First-principles data

Within BEEF-vdW against the same mixture relaxed again, BeAl2SnN4 (space group Pmn21) (compare: mixture) is found to have a formation energy from competing phases (BEEF-vdW) of 98 meV atom⁻¹.
Within BEEF-vdW against the same mixture relaxed again, orthorhombic CaOs2B2 (space group Fddd) (compare: mixture) is found to have a formation energy from competing phases (BEEF-vdW) of 55 meV atom⁻¹.
Within BEEF-vdW against the same mixture relaxed again, NaSc3Ga4Hf2N10 (space group R3m) (compare: mixture) is found to have a formation energy from competing phases (BEEF-vdW) of 26 meV atom⁻¹.
tetragonal TaNiPd2 (space group I4/mmm) (compare: mixture) was studied in BEEF-vdW against the same mixture relaxed again, where its formation energy from competing phases (BEEF-vdW) equals 35 meV atom⁻¹.
monoclinic BiW2O7 (space group P2/c) (compare: mixture) was studied in BEEF-vdW against the same mixture relaxed again, where its formation energy from competing phases (BEEF-vdW) equals 50 meV atom⁻¹.
Within BEEF-vdW against the same mixture relaxed again, Ti3BN (space group Pnma) (compare: mixture) is found to have a formation energy from competing phases (BEEF-vdW) of 18 meV atom⁻¹.
trigonal Th8Zn5Ga3Si10 (space group P3m1) (compare: mixture) was studied in BEEF-vdW against the same mixture relaxed again, where its formation energy from competing phases (BEEF-vdW) equals 34 meV atom⁻¹.
monoclinic Li11Ti24N36 (space group P2/m) (compare: mixture) was studied in BEEF-vdW against the same mixture relaxed again, where its formation energy from competing phases (BEEF-vdW) equals 46 meV atom⁻¹.
rhombohedral Sc4Zr5C6N2HF (space group R3m) (compare: mixture) was studied in BEEF-vdW against the same mixture relaxed again, where its formation energy from competing phases (BEEF-vdW) equals 26 meV atom⁻¹.
Mg2B3C3 (space group P63/mcm) (compare: mixture) was studied in BEEF-vdW against the same mixture, where its formation energy from competing phases (BEEF-vdW) equals 80 meV atom⁻¹.
Within BEEF-vdW against the same mixture relaxed again, cubic Ni20Sn3B6 (space group Fm-3m) (compare: mixture) is found to have a formation energy from competing phases (BEEF-vdW) of 7 meV atom⁻¹.
half-Heusler ZrRuSb (compare: mixture) was studied in BEEF-vdW against the same mixture relaxed again, where its formation energy from competing phases (BEEF-vdW) equals 90 meV atom⁻¹.
Within BEEF-vdW against the same mixture relaxed again, tetragonal ScAg3 (space group I4/mmm) (compare: mixture) is found to have a formation energy from competing phases (BEEF-vdW) of 34 meV atom⁻¹.
Within BEEF-vdW against the same mixture relaxed again, tetragonal RbPtGa4Ge2 (space group P4/mmm) (compare: mixture) (remark: relaxed again to a volume 10% larger than its try's) is found to have a formation energy from competing phases (BEEF-vdW) of 27 meV atom⁻¹.
hexagonal ordered Ta0.5Nb0.5N (space group P-6m2) (compare: mixture) was studied in BEEF-vdW against the same mixture relaxed again, where its formation energy from competing phases (BEEF-vdW) equals 15 meV atom⁻¹.
hexagonal Cs3Bi7O9Te3 (space group P6_3) (compare: mixture) was studied in BEEF-vdW against the same mixture relaxed again, where its formation energy from competing phases (BEEF-vdW) equals 31 meV atom⁻¹.
MgAgAs-type PrNiBi (compare: mixture) was studied in BEEF-vdW against the same mixture relaxed again, where its formation energy from competing phases (BEEF-vdW) equals -10 meV atom⁻¹.
Ti2TaCN2 (space group I4/mmm) (compare: mixture) was studied in BEEF-vdW against the same mixture relaxed again, where its formation energy from competing phases (BEEF-vdW) equals 39 meV atom⁻¹.
LiMg5Nb5O17(SO4) (space group Cc) (compare: mixture) was studied in BEEF-vdW against the same mixture relaxed again, where its formation energy from competing phases (BEEF-vdW) equals 53 meV atom⁻¹.